DFT results

Task: estimate the B2GP-PLYP-D3(BJ)//ωB97X-D3(BJ) result for the gas-phase dissociative ionization e⁻ + SnMeI → SnI⁺ + CH3 + 2 e⁻ (remark: not checked against measurements).
Answer: thermodynamic threshold (T = 0 K) 9.19 eV

Task: estimate the DFT-PBEsol result for Cl diffusion along the bcc W Σ3[1-10](111) STGB (remark: the same calculation in r2SCAN missed its lab check).
Answer: diffusion barrier of the Cl interstitial or interstitialcy along [1-10] 1.80 eV and diffusion barrier of the Cl interstitial or interstitialcy along [11-2] 1.80 eV

Task: estimate the rev-vdW-DF2//r2SCAN+rVV10 result for the etch step (*Ge)(*GeH)2GeH + H2O(g) + H2O(g) → (*Ge)(*GeH)2Ge(OH) + H2(g) + H2O(g) (H2O replacing H, with a second H2O as the proton's relay) on Ge(110), with one H on each top Ge atom (1.36 nm² cell) (remark: r2SCAN+rVV10 missed its lab check on barriers).
Answer: E_act (adsorbed reactants → TS) 1.52 eV, E_TS (relative to separated reactants) 1.01 eV and reverse activation energy relative to the adsorbed products 1.52 eV

Q: What does rev-vdW-DF2//r2SCAN+rVV10 give for the reaction MoCl5 → MoCl4* + Cl* at a full inhibitor layer of aniline (bound by aniline + OH* → C6H6N* + H2O; 2.7 per nm²) on amorphous TiO2 with 4.1 OH per nm² (1.46 nm² cell) (remark: not checked against measurements; one patch of a glass that a learned potential made)?
A: The apparent activation energy relative to the separated reactants is -0.79 eV and the ΔE‡ shift of the TS level by the inhibitor (inhibited − uninhibited, best site on each) is 0.32 eV.

Q: What does r2SCAN+rVV10 give for the reaction Hf(NMe2)4 → Hf(NMe2)3* + NMe2* (Hf(NMe2)4 = tetrakis(dimethylamido)hafnium) at a full inhibitor layer of benzaldehyde (bound by benzaldehyde → C7H5O* + ½ H2; 2.5 per nm²), less one molecule per cell, on clean (0001) surface of ruthenium (lateral cell area: 1.57 nm²) (remark: the inhibitors move aside, over an unknown barrier)?
A: The Hf–N distance between the reacting atoms in the transition state is 3.39 Å, the Hf–Ru distance between the reacting atoms in the transition state is 4.88 Å and the N–Ru distance between the reacting atoms in the transition state is 2.12 Å.

Task: estimate the r2SCAN ΔSCF on r2SCAN+rVV10 geometries result for a C atom (bonded to 2 H, N and C) of intact adsorbed BuNH2 on Si(100)-(2×1) with two Cl atoms per dimer, one at each end (adsorbate coverage of 0.85 per nm²).
Answer: C 1s BE (vs. E_vac of the adsorbate-free surface, one-point calibration to experiment) 291.61 eV

Q: What does rev-vdW-DF2 give for an adlayer of HfCp on Si-terminated HfSi(210) (axes b < c < a) (simulation cell of 1.07 nm² in the surface plane)?
A: The eΦ at an adsorbate coverage of 0.9 per nm² is 3.75 eV, the average Bader charge per adsorbate at a coverage of 0.9 nm⁻² is 0.52 e, the eΦ at an adsorbate coverage of 2.8 per nm² is 3.91 eV, the average Bader charge per adsorbate at a coverage of 2.8 nm⁻² is 0.32 e, the eΦ at an adsorbate coverage of 3.7 per nm² is 3.44 eV and the average Bader charge per adsorbate at a coverage of 3.7 nm⁻² is 0.30 e.

Q: What does DFT-HSE06 give for the Bi_{As} defect in gallium(III) arsenide (uncharged)?
A: The isotropic on-site force constant of Bi is 11.5 eV/Å².

Task: estimate the r2SCAN+rVV10 result for ZB AlN:Mg,O (8.33% of cations replaced by Mg, 8.33% of anions by O) (fully relaxed, single Al₄₄Mg₄N₄₄O₄ SQS).
Answer: effective coordination number of Al 4.0, average first-shell bond length of Al 1.886 Å, effective coordination number of Mg 4.0, average first-shell bond length of Mg 2.020 Å, effective coordination number of N 4.0 and average first-shell bond length of N 1.891 Å

Q: What does DFT-r2SCAN give for the Hg_{Si} defect in alpha-quartz silicon dioxide (spin magnetic moments of 0 and 1 μB in charge states 0 and -1, respectively, metastable in charge state 0)?
A: The mass-weighted displacement ΔQ between charge states 0 and -1 is 10.34 amu^½ Å and the largest single-atom relaxation between charge states 0 and -1 is 0.60 Å.

Q: What does LC-ωPBE-D3(BJ)/SMD//B3LYP-D4 give for H₃PO₄-assisted hydrolysis of the Si–O bond in the SiO₂ cluster model Si(OSiH₃)₂Cl-OSiH₃ in aqueous solution (microsolvated by 3 extra waters, 1 mol/L etchant, associative route) (remark: this method missed its lab check; in ωB97M-V/SMD it lies below a neighboring minimum, so is no barrier from that side)?
A: The Gibbs free energy of TS3 (2 H transfers) relative to the separated reactants at 25 °C is 57.5 kJ mol⁻¹ and the relative Gibbs energy of TS4 (Si-O bond breaking, 25 °C, separated reactants set to zero) is 57.2 kJ mol⁻¹.

Q: What does ωB97M-V/C-PCM//B3LYP-D4 give for the splitting of MoO₂(OH)-OMoO₂OH (model cluster for MoO₃) at its Mo–O bond by the HF₂⁻ anion together with the NH₄⁺ cation in aqueous medium (with 3 extra waters treated explicitly, 1 mol L⁻¹ preassembled etchant, metal first coordinates the incoming group) (remark: this method missed its lab check; includes the metal's uptake of water; the metal may hold too few waters; forms with a further bridge, which can be much lower, were left out)?
A: The relative Gibbs energy of the pre-reactive complex (25 °C, separated reactants as zero) is 1.3 kJ mol⁻¹, the free energy of TS1 (Mo–F formation with H transfer) relative to the isolated reactants at 25 °C is -2.9 kJ mol⁻¹, the ΔG(INT) relative to isolated reactants (bond unbroken, new metal-bound group other than H₂O, T = 25 °C) is -15.4 kJ mol⁻¹ and the ΔG_PC relative to isolated reactants (T = 25 °C) is 2.2 kJ mol⁻¹.

Task: estimate the transition-state theory on ωB97M-V//r2SCAN+rVV10 result for the reaction MoO2Br2 → MoO2Br* + Br* on amorphous HfO₂ with 6.7 OH per 100 Å² of surface (at a gas pressure of 10 Pa, in a 1.19 nm² simulation cell) (remark: r2SCAN+rVV10 missed its lab check on sticking probabilities; a lower path may exist; one patch of a glass that a learned potential made; other bonds change too; the product can fall back, so it assumes a further step that takes 1 s; the saddle may be that of another motion; with estimated vibrations).
Answer: log10 of net reaction events per site per second at 150 °C, disregarding competing reactions -2.2, log10 of net reaction events per site per second at 250 °C, disregarding competing reactions -1.7, log10 of net reaction events per site per second at 350 °C, disregarding competing reactions -1.3 and log10 of net reaction events per site per second at 450 °C, disregarding competing reactions -1.9

Task: estimate the r2SCAN+rVV10 result for restructured pre-fluorinated monoclinic ZrO₂(-111) carrying F, following adsorption of 3.0 HF molecules per nm² (lateral cell area of 1.33 nm²) (remark: a rebuilt layer, which a real surface needn't reach; from a provisional projection).
Answer: bond-averaged H-F ICOHP for added H atoms with F coordination number 1 -7.64 eV and ICOBI bond index of the H–F bonds, averaged over added H with F coordination number 1 0.52

Q: What does rev-vdW-DF2 give for CN(ads) on tetragonal WSi₂(112), Si termination (simulation cell of 1.24 nm² in the surface plane) (remark: the surface itself rearranges; lies above a mixture of thinner and denser layers in rev-vdW-DF2)?
A: The eΦ at an adsorbate coverage of 6.4 per nm² is 6.79 eV, the average Bader charge per adsorbate at a coverage of 6.4 nm⁻² is -1.36 e, the eΦ at an adsorbate coverage of 8.0 per nm² is 7.46 eV and the average Bader charge per adsorbate at a coverage of 8.0 nm⁻² is -1.22 e.

Task: estimate the rev-vdW-DF2 result for adsorbed SiH₃ on Mo(110) with preadsorbed F at 10.7 atoms/nm² (simulation cell of 1.12 nm² in the surface plane) (remark: the layer rearranges into a higher form than its reference, and a lower one may exist; an adsorbed state may be short-lived; the layer has a lower arrangement that the search missed).
Answer: sum of net atomic Bader charges over the adsorbate -0.37 e, Δφ on adsorption 0.12 eV and largest harmonic frequency of the adsorbed species 2172 cm⁻¹

Q: What does DFT (LDA) give for rutile TiO₂ ((100) film strained 50% of the way to the lattice of WO2, space group Pnnm, the ideal rutile cell's axes, single domain at 0 K and fixed strain) (remark: the same calculation in r2SCAN+rVV10 missed its lab check; undoped rutile TiO2 comes out much too soft)?
A: The average static permittivity ⟨ε_s⟩ is 187, the total (electronic + ionic) out-of-plane dielectric constant is 130, the static dielectric constant along a is 130, the static dielectric constant along b is 214 and the static relative permittivity along the c axis is 216.

Task: estimate the LAK on r2SCAN geometries result for an O atom (bonded to 2 In and 2 Zn; 2.97 Å from the defect) at an O vacancy holding one H (charge +1; as H on metal; the missing O was bonded to 2 In and 2 Zn; nearest metals In at 2.1 Å, Zn at 2.2 Å, In at 2.5 Å, Zn at 2.7 Å and Zn at 2.7 Å) in a-InZnO (In:Zn = 1:3) (remark: such values missed their lab check; a learned potential made the glass).
Answer: ¹⁷O quadrupolar coupling constant C_Q 1.90 MHz

Q: What does PBE0-D3(BJ)//ωB97X-D3(BJ) give for the gas-phase dissociative ionization e⁻ + MoCpCl(CO)2 → MoCl(CO)2 + Cp⁺ + 2 e⁻ (remark: not checked against measurements; a ground state's spin is unsure)?
A: The thermodynamic threshold (T = 0 K) is 12.16 eV.

Task: estimate the DFT-r2SCAN result for the Si_{Ti} defect in titanium mononitride (Fm-3m, No. 225) (chemical potentials bounded by the elemental phases or spontaneous vacancy formation, competing compounds not considered) (remark: not checked against measurements).
Answer: dissolution energy of Si from bulk Si (Ti-rich) 3.06 eV and dissolution energy of Si from bulk Si (N-rich) 0.84 eV

Task: estimate the PBEsol ΔSCF on r2SCAN+rVV10 geometries result for a surface Al atom (bonded to 3 O, and to O of the adsorbate; 0.4 Å above the adsorbate-free surface's top heavy atom) beside reacted CF3COOH (split into C2F3O2 (on Al) and H (on O)) on bare α-Al2O3(0001) (coverage 0.73 per nm²) (remark: its lab check passed, but had no case like this; its calibration, in a metal, may not carry over; other products may be lower).
Answer: Al 2p3/2 BE (vs. E_vac of the adsorbate-free surface, one-point calibration to experiment) 78.42 eV

Q: What does B2GP-PLYP-D3(BJ)//ωB97X-D3(BJ) give for the gas-phase dissociation SnF2Cl2 → SnF2Cl + Cl (remark: not checked against measurements)?
A: The dissociation energy at 0 K is 3.51 eV.

Q: What does r2SCAN on HSE06 geometries give for the Cr_{Ga} defect in IGZO (P2/m, No. 10) (Ga and Zn ordered in rows, charge +2, spin 1/2, about Cs symmetry, nucleus: In with 6 O at 2.13 to 2.27 Å, 3.61 Å from the atom with the most spin, mean of 2 alike) (remark: the isotropic part lacks core polarization)?
A: The ¹¹⁵In isotropic hyperfine constant is 35.8 MHz and the ¹¹⁵In dipolar hyperfine coupling T (A∥ = A_iso + 2T) is 2.80 MHz.

Task: estimate the PBE0-D3(BJ)//ωB97X-D3(BJ) result for the reaction YF₃(g) + e⁻ → YF₂⁺(g) + F(g) + 2e⁻ (remark: not checked against measurements).
Answer: thermodynamic threshold (T = 0 K) 13.00 eV

Q: What does ωB97X-D3(BJ) give for gaseous GeCl3(Me-amd)⁺ (doublet, cation of: trichloro(N,N'-dimethylacetamidinato)germane)?
A: The charge on the Ge atom from Hirshfeld population analysis (HPA) is 0.48 e, the Hirshfeld charge on each Cl atom is -0.06 e, the Hirshfeld charge on the N,N'-dimethylacetamidinato ligand is 0.70 e, the Hirshfeld spin density on Ge is 0.02, the Hirshfeld spin population on each Cl atom is 0.00 and the Hirshfeld spin population on the N,N'-dimethylacetamidinato ligand is 0.98.

Q: What does LDA on r2SCAN geometries give for slip by 1/3[2-1-10] on (0001) in Os (P63/mmc) (remark: not checked against measurements)?
A: The γ_usf, relaxed parallel as well as perpendicular to the slip plane is 1375 mJ/m².

Task: estimate the RPBE//rev-vdW-DF2 result for CpH adsorbed on N-terminated ε-TaN(10-11) (remark: the same calculation in rev-vdW-DF2 missed its lab check on binding energies).
Answer: Gibbs free energy change on adsorption (harmonic) at 200 °C and 10 Pa 0.18 eV, Gibbs free energy change on adsorption (harmonic) at 300 °C and 10 Pa 0.47 eV and Gibbs free energy change on adsorption (harmonic) at 400 °C and 10 Pa 0.76 eV

Q: What does RPBE on rescaled rev-vdW-DF2 geometries give for Ta in place of one Ir atom in the top plane of the stepped Ir(211) surface (remark: the same calculation in rev-vdW-DF2 missed its lab check on pure metals)?
A: The substitution energy E_sub (Ta on the Ir site, elemental solid reference states) is -1.56 eV and the segregation energy E_seg with respect to the same type of site at a depth of 4.6 Å (negative if this site is favoured) is 0.40 eV.

Task: estimate the PBEsol + non-self-consistent spin-orbit coupling on rescaled r2SCAN geometries result for a free-standing 1.11 nm thick (0001) film of MoP (P-6m2) (7 atomic layers, both faces Mo-terminated, with 5.5 O atoms/nm² adsorbed in an ordered layer on the top face).
Answer: electronic density of states D(E_F) per atom of the conducting material 0.777 states/(eV atom)

Q: What does r2SCAN+rVV10//rev-vdW-DF2 give for the reaction ScCp2Cl* + AlH2* → ScCp2* + AlH2Cl* on Al/Sc-terminated Al3Sc(111) (remark: this method puts whole depositions too far uphill)?
A: The reaction energy with each species adsorbed separately is 0.29 eV.

Q: What does DD-PBE0 on r2SCAN geometries give for rhodium interstitial in amorphous Al₂O₃ (charge 0 e, most stable site in each amorphous cell, cell-averaged) (remark: not checked against measurements; a learned potential made the glass)?
A: The formation energy with μ_Rh set to the energy of an isolated Rh atom is -1.37 eV.

Q: What does DFT-r2SCAN give for the (Hᵢ + Al_{In}) complex in bixbyite indium sesquioxide (Ia-3, No. 206) (charge +1, C1 symmetry, local vibrational mode: the 3rd highest of 4, a bend or wag of H across its bond to O)?
A: The fractional contribution of the defect's hydrogen atom to the kinetic energy of the mode is 0.93, the fractional contribution to the kinetic energy of the mode from one oxygen atom located 0.98 Å from the defect hydrogen is 0.03 and the angle between ⟨110⟩ and the displacement of the defect H atom is 9 deg.